Calculated properties

Calculations on monoclinic Ga2Al2GeO8 (#12) with r²SCAN yield a lattice thermal conductivity along a at 300 K by the Boltzmann equation in r2SCAN of 13.55 W/(m K), a lattice thermal conductivity along b at 300 K by the Boltzmann equation in r2SCAN of 35.21 W/(m K), a lattice thermal conductivity along c at 300 K by the Boltzmann equation in r2SCAN of 17.35 W/(m K), a free path beyond which half of the heat is carried at 300 K by the Boltzmann equation in r2SCAN of 78.8 nm, a mean lattice thermal conductivity with one isotope of each element at 300 K by the Boltzmann equation in r2SCAN of 22.77 W/(m K) and a share of the heat-carrying phonons' scattering that is by four-phonon collisions at 300 K by the Boltzmann equation in r2SCAN of 2.8 %.
Calculations on ThOTe (P4/nmm) with r²SCAN+rVV10 yield a lattice thermal conductivity along a at 300 K by the Boltzmann equation in r2SCAN of 6.79 W/(m K), a lattice thermal conductivity along b at 300 K by the Boltzmann equation in r2SCAN of 6.79 W/(m K), a lattice thermal conductivity along c at 300 K by the Boltzmann equation in r2SCAN of 2.39 W/(m K), a free path beyond which half of the heat is carried at 300 K by the Boltzmann equation in r2SCAN of 16.1 nm, a mean lattice thermal conductivity with one isotope of each element at 300 K by the Boltzmann equation in r2SCAN of 5.54 W/(m K) and a share of the heat-carrying phonons' scattering that is by four-phonon collisions at 300 K by the Boltzmann equation in r2SCAN of 7.0 %.
With r²SCAN, we obtain for AlSiO3 (P-31m) a lattice thermal conductivity along a at 300 K by the Boltzmann equation in r2SCAN of 68.68 W/(m K), a lattice thermal conductivity along b at 300 K by the Boltzmann equation in r2SCAN of 68.68 W/(m K), a lattice thermal conductivity along c at 300 K by the Boltzmann equation in r2SCAN of 45.72 W/(m K), a free path beyond which half of the heat is carried at 300 K by the Boltzmann equation in r2SCAN of 140.1 nm, a mean lattice thermal conductivity with one isotope of each element at 300 K by the Boltzmann equation in r2SCAN of 61.37 W/(m K) and a share of the heat-carrying phonons' scattering that is by four-phonon collisions at 300 K by the Boltzmann equation in r2SCAN of 1.7 %.
Calculations on tetragonal CdZnSe2 (#115) with r²SCAN yield a lattice thermal conductivity along a at 300 K by the Boltzmann equation in r2SCAN of 7.32 W/(m K), a lattice thermal conductivity along b at 300 K by the Boltzmann equation in r2SCAN of 7.32 W/(m K), a lattice thermal conductivity along c at 300 K by the Boltzmann equation in r2SCAN of 6.50 W/(m K), a free path beyond which half of the heat is carried at 300 K by the Boltzmann equation in r2SCAN of 113.4 nm, a mean lattice thermal conductivity with one isotope of each element at 300 K by the Boltzmann equation in r2SCAN of 7.19 W/(m K) and a share of the heat-carrying phonons' scattering that is by four-phonon collisions at 300 K by the Boltzmann equation in r2SCAN of 17.6 %.
With r²SCAN, we obtain for tetragonal CuMg30AlO32 (#123) a lattice thermal conductivity along a at 300 K by the Boltzmann equation in r2SCAN of 20.41 W/(m K), a lattice thermal conductivity along b at 300 K by the Boltzmann equation in r2SCAN of 20.41 W/(m K), a lattice thermal conductivity along c at 300 K by the Boltzmann equation in r2SCAN of 20.10 W/(m K), a free path beyond which half of the heat is carried at 300 K by the Boltzmann equation in r2SCAN of 98.4 nm, a mean lattice thermal conductivity with one isotope of each element at 300 K by the Boltzmann equation in r2SCAN of 21.00 W/(m K) and a share of the heat-carrying phonons' scattering that is by four-phonon collisions at 300 K by the Boltzmann equation in r2SCAN of 6.7 %.
With r²SCAN, we obtain for triclinic Rb2Pb2Pt2O7 (#2) a lattice thermal conductivity along a at 300 K by the Boltzmann equation in r2SCAN of 4.20 W/(m K), a lattice thermal conductivity along b at 300 K by the Boltzmann equation in r2SCAN of 0.94 W/(m K), a lattice thermal conductivity along c at 300 K by the Boltzmann equation in r2SCAN of 1.25 W/(m K), a free path beyond which half of the heat is carried at 300 K by the Boltzmann equation in r2SCAN of 12.0 nm, a mean lattice thermal conductivity with one isotope of each element at 300 K by the Boltzmann equation in r2SCAN of 2.11 W/(m K) and a share of the heat-carrying phonons' scattering that is by four-phonon collisions at 300 K by the Boltzmann equation in r2SCAN of 10.3 %.
With r²SCAN, we obtain for orthorhombic LiGe2N3 (#36) a lattice thermal conductivity along a at 300 K by the Boltzmann equation in r2SCAN of 41.94 W/(m K), a lattice thermal conductivity along b at 300 K by the Boltzmann equation in r2SCAN of 53.55 W/(m K), a lattice thermal conductivity along c at 300 K by the Boltzmann equation in r2SCAN of 61.83 W/(m K), a free path beyond which half of the heat is carried at 300 K by the Boltzmann equation in r2SCAN of 209.1 nm, a mean lattice thermal conductivity with one isotope of each element at 300 K by the Boltzmann equation in r2SCAN of 58.45 W/(m K) and a share of the heat-carrying phonons' scattering that is by four-phonon collisions at 300 K by the Boltzmann equation in r2SCAN of 2.6 %.
Calculations on I-copper tungsten selenide with r²SCAN+rVV10 yield a lattice thermal conductivity along a at 300 K by the Boltzmann equation in r2SCAN of 6.24 W/(m K), a lattice thermal conductivity along b at 300 K by the Boltzmann equation in r2SCAN of 6.24 W/(m K), a lattice thermal conductivity along c at 300 K by the Boltzmann equation in r2SCAN of 1.33 W/(m K), a free path beyond which half of the heat is carried at 300 K by the Boltzmann equation in r2SCAN of 48.4 nm, a mean lattice thermal conductivity with one isotope of each element at 300 K by the Boltzmann equation in r2SCAN of 4.69 W/(m K) and a share of the heat-carrying phonons' scattering that is by four-phonon collisions at 300 K by the Boltzmann equation in r2SCAN of 11.0 %.
With r²SCAN+rVV10, we obtain for skippenite (Bi2TeSe2) (R-3m) a lattice thermal conductivity along a at 300 K by the Boltzmann equation in r2SCAN of 2.17 W/(m K), a lattice thermal conductivity along b at 300 K by the Boltzmann equation in r2SCAN of 2.17 W/(m K), a lattice thermal conductivity along c at 300 K by the Boltzmann equation in r2SCAN of 0.79 W/(m K), a free path beyond which half of the heat is carried at 300 K by the Boltzmann equation in r2SCAN of 23.2 nm, a mean lattice thermal conductivity with one isotope of each element at 300 K by the Boltzmann equation in r2SCAN of 1.72 W/(m K) and a share of the heat-carrying phonons' scattering that is by four-phonon collisions at 300 K by the Boltzmann equation in r2SCAN of 7.4 %. Experimentally, it has a thermal conductivity of 1.45 W/(m K) (n-type).
With r²SCAN, we obtain for tetragonal ZnAl2GeN4 (#121) a lattice thermal conductivity along a at 300 K by the Boltzmann equation in r2SCAN of 81.85 W/(m K), a lattice thermal conductivity along b at 300 K by the Boltzmann equation in r2SCAN of 81.85 W/(m K), a lattice thermal conductivity along c at 300 K by the Boltzmann equation in r2SCAN of 73.60 W/(m K), a free path beyond which half of the heat is carried at 300 K by the Boltzmann equation in r2SCAN of 332.6 nm, a mean lattice thermal conductivity with one isotope of each element at 300 K by the Boltzmann equation in r2SCAN of 86.66 W/(m K) and a share of the heat-carrying phonons' scattering that is by four-phonon collisions at 300 K by the Boltzmann equation in r2SCAN of 2.6 %.
With r²SCAN, we obtain for trigonal ZrTiInN (#164) (remark: without scattering by electrons; metallic, and in good metals electrons carry most of the heat; the lattice part leaves out scattering by electrons, so may be too high) a lattice thermal conductivity along a at 300 K by the Boltzmann equation in r2SCAN of 17.70 W/(m K), a lattice thermal conductivity along b at 300 K by the Boltzmann equation in r2SCAN of 17.70 W/(m K), a lattice thermal conductivity along c at 300 K by the Boltzmann equation in r2SCAN of 6.40 W/(m K), a mean lattice thermal conductivity with one isotope of each element at 300 K by the Boltzmann equation in r2SCAN of 14.97 W/(m K) and a lattice thermal conductivity in its best direction at 300 K by the Boltzmann equation in r2SCAN of 17.70 W/(m K).
With r²SCAN, we obtain for rhombohedral RbYO2 (#166) a lattice thermal conductivity along a at 300 K by the Boltzmann equation in r2SCAN of 9.15 W/(m K), a lattice thermal conductivity along b at 300 K by the Boltzmann equation in r2SCAN of 9.15 W/(m K), a lattice thermal conductivity along c at 300 K by the Boltzmann equation in r2SCAN of 4.78 W/(m K), a free path beyond which half of the heat is carried at 300 K by the Boltzmann equation in r2SCAN of 14.7 nm, a mean lattice thermal conductivity with one isotope of each element at 300 K by the Boltzmann equation in r2SCAN of 7.75 W/(m K) and a share of the heat-carrying phonons' scattering that is by four-phonon collisions at 300 K by the Boltzmann equation in r2SCAN of 13.1 %.
Calculations on Zn2SiO4-III (Pnma) with r²SCAN yield a lattice thermal conductivity along a at 300 K by the Boltzmann equation in r2SCAN of 8.83 W/(m K), a lattice thermal conductivity along b at 300 K by the Boltzmann equation in r2SCAN of 12.80 W/(m K), a lattice thermal conductivity along c at 300 K by the Boltzmann equation in r2SCAN of 12.75 W/(m K), a free path beyond which half of the heat is carried at 300 K by the Boltzmann equation in r2SCAN of 118.2 nm, a mean lattice thermal conductivity with one isotope of each element at 300 K by the Boltzmann equation in r2SCAN of 11.77 W/(m K) and a share of the heat-carrying phonons' scattering that is by four-phonon collisions at 300 K by the Boltzmann equation in r2SCAN of 8.5 %.
Calculations on monoclinic AgInTeSe (#9) with r²SCAN+rVV10 yield a lattice thermal conductivity along a at 300 K by the Boltzmann equation in r2SCAN of 0.88 W/(m K), a lattice thermal conductivity along b at 300 K by the Boltzmann equation in r2SCAN of 0.88 W/(m K), a lattice thermal conductivity along c at 300 K by the Boltzmann equation in r2SCAN of 1.01 W/(m K), a free path beyond which half of the heat is carried at 300 K by the Boltzmann equation in r2SCAN of 25.8 nm, a mean lattice thermal conductivity with one isotope of each element at 300 K by the Boltzmann equation in r2SCAN of 0.93 W/(m K) and a share of the heat-carrying phonons' scattering that is by four-phonon collisions at 300 K by the Boltzmann equation in r2SCAN of 32.2 %.
With r²SCAN+D4, we obtain for orthorhombic silicon monotelluride (#36) a lattice thermal conductivity along a at 300 K by the Boltzmann equation in r2SCAN of 13.01 W/(m K), a lattice thermal conductivity along b at 300 K by the Boltzmann equation in r2SCAN of 1.21 W/(m K), a lattice thermal conductivity along c at 300 K by the Boltzmann equation in r2SCAN of 14.32 W/(m K), a share of the heat-carrying phonons' scattering that is by four-phonon collisions at 300 K by the Boltzmann equation in r2SCAN of 10.1 %, a free path beyond which half of the heat is carried at 300 K by the Boltzmann equation in r2SCAN of 26.7 nm and a mean lattice thermal conductivity with one isotope of each element at 300 K by the Boltzmann equation in r2SCAN of 9.98 W/(m K).
Calculations on YMoB4 (Pbam) with r²SCAN yield a lattice thermal conductivity along a at 300 K by the Boltzmann equation in r2SCAN of 42.70 W/(m K), a lattice thermal conductivity along b at 300 K by the Boltzmann equation in r2SCAN of 39.16 W/(m K), a lattice thermal conductivity along c at 300 K by the Boltzmann equation in r2SCAN of 48.84 W/(m K), a free path beyond which half of the heat is carried at 300 K by the Boltzmann equation in r2SCAN of 209.1 nm, a mean lattice thermal conductivity with one isotope of each element at 300 K by the Boltzmann equation in r2SCAN of 47.16 W/(m K) and a share of the heat-carrying phonons' scattering that is by four-phonon collisions at 300 K by the Boltzmann equation in r2SCAN of 1.6 %.
Calculations on monoclinic strontium metaniobate (#14) with r²SCAN yield a lattice thermal conductivity along a at 300 K by the Boltzmann equation in r2SCAN of 5.08 W/(m K), a lattice thermal conductivity along b at 300 K by the Boltzmann equation in r2SCAN of 3.60 W/(m K), a lattice thermal conductivity along c at 300 K by the Boltzmann equation in r2SCAN of 3.56 W/(m K), a free path beyond which half of the heat is carried at 300 K by the Boltzmann equation in r2SCAN of 22.2 nm, a mean lattice thermal conductivity with one isotope of each element at 300 K by the Boltzmann equation in r2SCAN of 4.08 W/(m K) and a share of the heat-carrying phonons' scattering that is by four-phonon collisions at 300 K by the Boltzmann equation in r2SCAN of 4.0 %.
With r²SCAN, we obtain for monoclinic LuTiTaO6 (#14) a lattice thermal conductivity along a at 300 K by the Boltzmann equation in r2SCAN of 4.31 W/(m K), a lattice thermal conductivity along b at 300 K by the Boltzmann equation in r2SCAN of 2.94 W/(m K), a lattice thermal conductivity along c at 300 K by the Boltzmann equation in r2SCAN of 2.58 W/(m K), a free path beyond which half of the heat is carried at 300 K by the Boltzmann equation in r2SCAN of 26.1 nm, a mean lattice thermal conductivity with one isotope of each element at 300 K by the Boltzmann equation in r2SCAN of 3.28 W/(m K) and a share of the heat-carrying phonons' scattering that is by four-phonon collisions at 300 K by the Boltzmann equation in r2SCAN of 7.3 %.
Calculations on tetragonal CuCd2InS4 (#121) with r²SCAN+rVV10 yield a lattice thermal conductivity along a at 300 K by the Boltzmann equation in r2SCAN of 7.63 W/(m K), a lattice thermal conductivity along b at 300 K by the Boltzmann equation in r2SCAN of 7.63 W/(m K), a lattice thermal conductivity along c at 300 K by the Boltzmann equation in r2SCAN of 7.15 W/(m K), a free path beyond which half of the heat is carried at 300 K by the Boltzmann equation in r2SCAN of 146.1 nm, a mean lattice thermal conductivity with one isotope of each element at 300 K by the Boltzmann equation in r2SCAN of 7.58 W/(m K) and a share of the heat-carrying phonons' scattering that is by four-phonon collisions at 300 K by the Boltzmann equation in r2SCAN of 25.4 %.
With r²SCAN, we obtain for trigonal CdZn4S5 (#156) a lattice thermal conductivity along a at 300 K by the Boltzmann equation in r2SCAN of 13.09 W/(m K), a lattice thermal conductivity along b at 300 K by the Boltzmann equation in r2SCAN of 13.09 W/(m K), a lattice thermal conductivity along c at 300 K by the Boltzmann equation in r2SCAN of 7.30 W/(m K), a free path beyond which half of the heat is carried at 300 K by the Boltzmann equation in r2SCAN of 143.5 nm, a mean lattice thermal conductivity with one isotope of each element at 300 K by the Boltzmann equation in r2SCAN of 11.79 W/(m K) and a share of the heat-carrying phonons' scattering that is by four-phonon collisions in r2SCAN at 300 K of 20.2 %.
Calculations on orthorhombic calcium scandate (#62) with r²SCAN yield a lattice thermal conductivity along a at 300 K by the Boltzmann equation in r2SCAN of 4.87 W/(m K), a lattice thermal conductivity along b at 300 K by the Boltzmann equation in r2SCAN of 11.41 W/(m K), a lattice thermal conductivity along c at 300 K by the Boltzmann equation in r2SCAN of 4.74 W/(m K), a free path beyond which half of the heat is carried at 300 K by the Boltzmann equation in r2SCAN of 19.4 nm, a mean lattice thermal conductivity with one isotope of each element at 300 K by the Boltzmann equation in r2SCAN of 7.04 W/(m K) and a share of the heat-carrying phonons' scattering that is by four-phonon collisions at 300 K by the Boltzmann equation in r2SCAN of 9.3 %.
Calculations on cubic RuSn (#198) with r²SCAN yield a lattice thermal conductivity along a at 300 K by the Boltzmann equation in r2SCAN of 5.02 W/(m K), a lattice thermal conductivity along b at 300 K by the Boltzmann equation in r2SCAN of 5.02 W/(m K), a lattice thermal conductivity along c at 300 K by the Boltzmann equation in r2SCAN of 5.02 W/(m K), a free path beyond which half of the heat is carried at 300 K by the Boltzmann equation in r2SCAN of 20.5 nm, a mean lattice thermal conductivity with one isotope of each element at 300 K by the Boltzmann equation in r2SCAN of 5.16 W/(m K) and a share of the heat-carrying phonons' scattering that is by four-phonon collisions at 300 K by the Boltzmann equation in r2SCAN of 5.1 %.
With r²SCAN+rVV10, we obtain for tetragonal AgZn2AlS4 (#121) a lattice thermal conductivity along a at 300 K by the Boltzmann equation in r2SCAN of 4.76 W/(m K), a lattice thermal conductivity along b at 300 K by the Boltzmann equation in r2SCAN of 4.76 W/(m K), a lattice thermal conductivity along c at 300 K by the Boltzmann equation in r2SCAN of 3.45 W/(m K), a free path beyond which half of the heat is carried at 300 K by the Boltzmann equation in r2SCAN of 96.7 nm, a mean lattice thermal conductivity with one isotope of each element at 300 K by the Boltzmann equation in r2SCAN of 4.40 W/(m K) and a share of the heat-carrying phonons' scattering that is by four-phonon collisions at 300 K by the Boltzmann equation in r2SCAN of 21.2 %.
With r²SCAN, we obtain for rhombohedral ZnAlSbTe (#160) a lattice thermal conductivity along a at 300 K by the Boltzmann equation in r2SCAN of 16.03 W/(m K), a lattice thermal conductivity along b at 300 K by the Boltzmann equation in r2SCAN of 16.03 W/(m K), a lattice thermal conductivity along c at 300 K by the Boltzmann equation in r2SCAN of 14.41 W/(m K), a free path beyond which half of the heat is carried at 300 K by the Boltzmann equation in r2SCAN of 91.7 nm, a mean lattice thermal conductivity with one isotope of each element at 300 K by the Boltzmann equation in r2SCAN of 16.10 W/(m K) and a share of the heat-carrying phonons' scattering that is by four-phonon collisions at 300 K by the Boltzmann equation in r2SCAN of 15.1 %.
With r²SCAN, we obtain for schafarzikite-type zinc antimonite a lattice thermal conductivity along a at 300 K by the Boltzmann equation in r2SCAN of 1.63 W/(m K), a lattice thermal conductivity along b at 300 K by the Boltzmann equation in r2SCAN of 1.63 W/(m K), a lattice thermal conductivity along c at 300 K by the Boltzmann equation in r2SCAN of 2.92 W/(m K), a free path beyond which half of the heat is carried at 300 K by the Boltzmann equation in r2SCAN of 8.6 nm, a mean lattice thermal conductivity with one isotope of each element at 300 K by the Boltzmann equation in r2SCAN of 2.08 W/(m K) and a share of the heat-carrying phonons' scattering that is by four-phonon collisions at 300 K by the Boltzmann equation in r2SCAN of 23.0 %.
With r²SCAN, we obtain for monoclinic In2Ti2O7 (#12) a lattice thermal conductivity along a at 300 K by the Boltzmann equation in r2SCAN of 6.47 W/(m K), a lattice thermal conductivity along b at 300 K by the Boltzmann equation in r2SCAN of 5.81 W/(m K), a lattice thermal conductivity along c at 300 K by the Boltzmann equation in r2SCAN of 6.14 W/(m K), a free path beyond which half of the heat is carried at 300 K by the Boltzmann equation in r2SCAN of 45.7 nm, a mean lattice thermal conductivity with one isotope of each element at 300 K by the Boltzmann equation in r2SCAN of 6.14 W/(m K) and a share of the heat-carrying phonons' scattering that is by four-phonon collisions at 300 K by the Boltzmann equation in r2SCAN of 11.8 %.
Calculations on tetragonal ZnBeO2 (#122) with r²SCAN yield a lattice thermal conductivity along a at 300 K by the Boltzmann equation in r2SCAN of 28.16 W/(m K), a lattice thermal conductivity along b at 300 K by the Boltzmann equation in r2SCAN of 28.16 W/(m K), a lattice thermal conductivity along c at 300 K by the Boltzmann equation in r2SCAN of 23.44 W/(m K), a free path beyond which half of the heat is carried at 300 K by the Boltzmann equation in r2SCAN of 154.5 nm, a mean lattice thermal conductivity with one isotope of each element at 300 K by the Boltzmann equation in r2SCAN of 28.13 W/(m K) and a share of the heat-carrying phonons' scattering that is by four-phonon collisions at 300 K by the Boltzmann equation in r2SCAN of 4.0 %.
With r²SCAN, we obtain for SmMoO4Cl (C2/m) a lattice thermal conductivity along a at 300 K by the Boltzmann equation in r2SCAN of 1.77 W/(m K), a lattice thermal conductivity along b at 300 K by the Boltzmann equation in r2SCAN of 1.75 W/(m K), a lattice thermal conductivity along c at 300 K by the Boltzmann equation in r2SCAN of 1.94 W/(m K), a free path beyond which half of the heat is carried at 300 K by the Boltzmann equation in r2SCAN of 14.1 nm, a mean lattice thermal conductivity with one isotope of each element at 300 K by the Boltzmann equation in r2SCAN of 1.87 W/(m K) and a share of the heat-carrying phonons' scattering that is by four-phonon collisions at 300 K by the Boltzmann equation in r2SCAN of 25.4 %.
Calculations on double perovskite Ca2InSbO6 with r²SCAN yield a lattice thermal conductivity along a at 300 K by the Boltzmann equation in r2SCAN of 4.90 W/(m K), a lattice thermal conductivity along b at 300 K by the Boltzmann equation in r2SCAN of 4.91 W/(m K), a lattice thermal conductivity along c at 300 K by the Boltzmann equation in r2SCAN of 5.26 W/(m K), a free path beyond which half of the heat is carried at 300 K by the Boltzmann equation in r2SCAN of 35.6 nm, a mean lattice thermal conductivity with one isotope of each element at 300 K by the Boltzmann equation in r2SCAN of 5.02 W/(m K) and a share of the heat-carrying phonons' scattering that is by four-phonon collisions at 300 K by the Boltzmann equation in r2SCAN of 13.4 %.
With r²SCAN, we obtain for monoclinic cadmium metagermanate (#15) a lattice thermal conductivity along a at 300 K by the Boltzmann equation in r2SCAN of 3.51 W/(m K), a lattice thermal conductivity along b at 300 K by the Boltzmann equation in r2SCAN of 3.03 W/(m K), a lattice thermal conductivity along c at 300 K by the Boltzmann equation in r2SCAN of 4.02 W/(m K), a free path beyond which half of the heat is carried at 300 K by the Boltzmann equation in r2SCAN of 29.6 nm, a mean lattice thermal conductivity with one isotope of each element at 300 K by the Boltzmann equation in r2SCAN of 3.64 W/(m K) and a share of the heat-carrying phonons' scattering that is by four-phonon collisions at 300 K by the Boltzmann equation in r2SCAN of 8.0 %.
Calculations on monoclinic SbS2 (#4) with r²SCAN+rVV10 yield a lattice thermal conductivity along a at 300 K by the Boltzmann equation in r2SCAN of 1.18 W/(m K), a lattice thermal conductivity along b at 300 K by the Boltzmann equation in r2SCAN of 0.99 W/(m K), a lattice thermal conductivity along c at 300 K by the Boltzmann equation in r2SCAN of 1.86 W/(m K), a free path beyond which half of the heat is carried at 300 K by the Boltzmann equation in r2SCAN of 28.7 nm, a mean lattice thermal conductivity with one isotope of each element at 300 K by the Boltzmann equation in r2SCAN of 1.34 W/(m K) and a share of the heat-carrying phonons' scattering that is by four-phonon collisions at 300 K by the Boltzmann equation in r2SCAN of 8.0 %.
With r²SCAN, we obtain for Na2Sn(C2O4)2 (C2/c) a lattice thermal conductivity along a at 300 K by the Boltzmann equation in r2SCAN of 1.00 W/(m K), a lattice thermal conductivity along b at 300 K by the Boltzmann equation in r2SCAN of 0.76 W/(m K), a lattice thermal conductivity along c at 300 K by the Boltzmann equation in r2SCAN of 0.95 W/(m K), a free path beyond which half of the heat is carried at 300 K by the Boltzmann equation in r2SCAN of 7.6 nm, a mean lattice thermal conductivity with one isotope of each element at 300 K by the Boltzmann equation in r2SCAN of 0.88 W/(m K) and a share of the heat-carrying phonons' scattering that is by four-phonon collisions at 300 K by the Boltzmann equation in r2SCAN of 23.1 %.